When RuCp2 adsorbed on Al-terminated RuAl(100) precovered with 14.9 Al per nm² (slab cell with a surface area of 1.61 nm²) is calculated with r2SCAN+rVV10//rev-vdW-DF2 (remark: the same calculation in rev-vdW-DF2 missed its lab check on clean surfaces; the layer is metastable), the adsorption energy (negative if bound) is -0.78 eV.
We ran DD-r2SCAN on a vacancy of O next to a vacancy of O in InGaZnO4 in P2/m (with its cations ordered, on the O site with 1 Ga + 3 In neighbours at a mean 2.15 Å and the O site with 1 Ga + 3 In neighbours at a mean 2.15 Å, net spin 1 μB at charge +3 and 0 μB at charge +2) (remark: one charge is never the lowest (negative U); such values missed their lab check) and found that its relaxation energy (charge +3, from the geometry of charge +2) is 1.10 eV, its Huang Rhys factor (charge +3, from the geometry of charge +2) is 59, its effective phonon energy (charge +3, along the +3/+2 configuration coordinate) is 15 meV, its relaxation energy (charge +2, from the geometry of charge +3) is 0.99 eV, its Huang Rhys factor (charge +2, from the geometry of charge +3) is 50 and its effective phonon energy (charge +2, along the +3/+2 configuration coordinate) is 16 meV.